Calculated properties

Task: estimate the r2SCAN + Boltzmann transport with a constant mean free path result for Zr4Al3 [P6/mmm] (r2SCAN structure) (remark: not checked against measurements).
Answer: transverse ordinary magnetoresistance Δρ/ρ_0 (three-axis mean, B × mean free path = 100 T·nm) 1.9 %, transverse ordinary magnetoresistance Δρ/ρ_0 (three-axis mean, B × mean free path = 1000 T·nm) 61 %, longitudinal orbital MR (three-axis average, field × mean free path = 100 T nm) 0.60 % and longitudinal orbital MR (three-axis average, field × mean free path = 1000 T nm) 13 %

Q: What does rev-vdW-DF2 + harmonic transition-state theory give for O in-diffusion at Al/Sc-terminated Al3Sc(111) (O_ads → O_sub for the weakest-bound of 9 adatoms per cell (10.3 atoms nm⁻²), minimum-energy sites, subsurface site taken within the first 2.15 Å, coadsorbates staying on the surface) (remark: not checked against measurements; the layer reconstructs the surface, and other reconstructions may be lower)?
A: The decadic logarithm of the 200 °C rate coefficient in s⁻¹ is -2.5, the decadic logarithm of the 300 °C rate coefficient in s⁻¹ is 0.2 and the decadic logarithm of the 400 °C rate coefficient in s⁻¹ is 2.1.

Q: What does RPBE//r2SCAN+rVV10 give for the reaction imidazole → N2C3H3* + H* (by N-H scission, with the H going to the surface's N) on pristine TiN(100) (1.16 nm² of surface per supercell) (remark: not checked against measurements)?
A: The final-state energy with products adsorbed, relative to reactants at infinite separation is 0.51 eV.

Q: What does r2SCAN-D4//ωB97X-D3(BJ) give for the gas-phase dissociative ionization e⁻ + ZnCl(dmae) → Zn(dmae)⁺ + Cl + 2 e⁻ (dmae: 2-dimethylaminoethoxo) (remark: not checked against measurements)?
A: The 0 K thermochemical threshold energy is 11.35 eV.

Q: What does r2SCAN on r2SCAN+rVV10 geometries give for a surface Mo atom (bonded to 2 H and 10 Mo, and to P of the adsorbate; 0.1 Å above the adsorbate-free surface's top heavy atom) beside intact adsorbed PH3 on clean Mo(110) surface (surface coverage 0.89 nm⁻²) (remark: at best metastable, as a reacted form is lower)?
A: The Bader atomic charge q(Mo) in the electronic ground state is 0.08 e and the QTAIM charge of Mo in the presence of the core hole, including the hole's charge is -0.35 e.

Q: What does r2SCAN+rVV10 give for an O atom (in C3H9HfO3; bonded to C and Hf; accepting an H bond from O; one of 3 alike) of the adsorbed product of the step O-H* + Hf(OMe)4 → O-Hf(OMe)3* + MeOH on SiO2(101) (α-cristobalite, single SiOH: 4.9 nm⁻²) (surface coverage 0.61 nm⁻²) (remark: the product may have lower forms)?
A: The bond distance R(O–C) is 1.42 Å, the bond distance R(O–Hf) is 2.03 Å, the length of the hydrogen bond accepted from oxygen, measured between H and the acceptor is 1.80 Å and the height z (z = 0 at the top heavy atom of the adsorbate-free surface) is 1.4 Å.

Q: What does optB88-vdW//rev-vdW-DF2 give for SiH3SiH* dissociation to SiH3* + SiH* on TaSi2(10-12)-Si (remark: the same calculation in rev-vdW-DF2 missed its lab check)?
A: The activation energy from the adsorbed reactant is 0.39 eV.

Task: estimate the optB88-vdW//r2SCAN+rVV10 result for the reaction AlCl3 → AlCl2* + Cl* at a full inhibitor layer of butanethiol (bound by BuSH → C4H9* + S* + ½ H2; 2.7 per nm²), less one molecule per cell, on clean W(110) surface (1.48 nm² of surface per supercell) (remark: not checked against measurements; other bonds change too).
Answer: final-state energy with products adsorbed, relative to reactants at infinite separation -2.58 eV